caesium tungstate (I-42m)
functional: DFT-PBEsol
ε(0): 4.5

L1₁-ordered PtCu, (11-20)-plane biaxial strain: +1.5%
functional: PET-OMAD-S (machine-learned potential)
ΔE vs. the undeformed cell: 6.482 meV/atom
half-trace of the in-plane stress tensor (compression negative): 5.109 GPa

WTeCl4 (P-1)
functional: rMGGAC
remark: doubtful
electron effective mass: 2.11 m_0

AsCrF6 (R-3)
functional: DFT-PBEsol
elastic stiffness coefficient c44: 46.64 GPa
maximum site-projected spin moment: 2.506 Bohr magnetons
Voigt-Reuss-Hill Poisson ratio ν_VRH: 0.056
polycrystalline longitudinal sound velocity: 3.993 km s⁻¹
polycrystalline transverse sound velocity: 2.739 km s⁻¹
Debye characteristic temperature from elastic data: 374.4 K

Sr4AgAs (P2/m)
functional: HSE06+D3(BJ)
volume: 40.1 Å^3/atom

La2AgSn3 (Cm)
functional: DFT-PBEsol
polycrystalline longitudinal sound velocity: 3.791 km s⁻¹
polycrystalline transverse sound velocity: 2.066 km s⁻¹
Debye characteristic temperature from elastic data: 230.3 K

In3AlSb2As2 (C2), under 2 GPa pressure
functional: DFT-PBEsol
remark: without LO-TO splitting
highest Γ-point phonon frequency: 349 1/cm

Ni2Te (Cmcm)
functional: DFT-r2SCAN
DOS within ~0.2 eV of EF: 1.061 states/eV per atom

K2AuCuSe2 (C2/m)
functional: DFT-PBEsol
lowest zone-center optical phonon frequency (negative if imaginary): 23.06 1/cm
average ε∞: 5.706
isotropically averaged refractive index n(λ → ∞): 2.389

Re3C (P-6m2)
functional: DFT-r2SCAN
volume: 12.3 Å^3/atom

Ag2InGaSSe3 (P1)
functional: DFT-r2SCAN
lowest zone-center optical phonon frequency (negative if imaginary): 22.84 1/cm

CaAuLi (Imm2)
functional: r2SCAN+SOC
volume: 21.6 Å^3/atom